Simulation summary

amorphous 1:4:1 indium-gallium-zinc oxide, O atom (of those within 4 Å) whose 1s level changes most at an O vacancy (charge 0) by DFT (r2SCAN) (remark: such values missed their lab check; a learned potential made the glass; some sites include a lasting rearrangement of the glass) -> mean magnitude of the ¹⁷O quadrupolar coupling constant C_Q over 8 sites 4.89 MHz, 8-site minimum of the magnitude of C_Q = eQV_zz/h for O-17 2.61 MHz, largest absolute ¹⁷O quadrupole coupling constant C_Q among 8 sites 7.12 MHz, 1σ spread in the magnitude of C_Q(¹⁷O) across 8 sites 1.40 MHz